First-principles data

crystal  symmetry  method  result
triclinic C16H12O5S  P-1  HSE  computed direct gap E_g^dir 3.55 eV; computed SOC-corrected band gap 3.53 eV
orthorhombic yttrium uranium plutonium oxide Y2UPuO8  Pmmm  r²SCAN+U  computed direct gap E_g^dir 1.43 eV; computed SOC-corrected band gap 1.00 eV
monoclinic C10H12AgN5O3  C2/c  HSE  computed direct gap E_g^dir 3.97 eV; computed SOC-corrected band gap 3.96 eV
tetragonal barium copper iridium oxide Ba2CuIrO6  I4/mmm  r²SCAN+U  computed direct gap E_g^dir 0.75 eV; computed SOC-corrected band gap 0.64 eV
tetragonal Tl4OF2  I-42m  HSE  computed direct gap E_g^dir 2.14 eV; computed SOC-corrected band gap 1.52 eV; computed min. direct gap (incl. SOC) 2.05 eV
NaBaSeF  P4/nmm  HSE  computed direct gap E_g^dir 3.85 eV; computed SOC-corrected band gap 3.71 eV; computed min. direct gap (incl. SOC) 3.71 eV
triclinic Zn3(PO4)2  P-1  r²SCAN  computed direct gap E_g^dir 4.18 eV
rhombohedral SrCa3(CO3)4  R32  HSE  computed direct gap E_g^dir 6.85 eV; computed SOC-corrected band gap 6.85 eV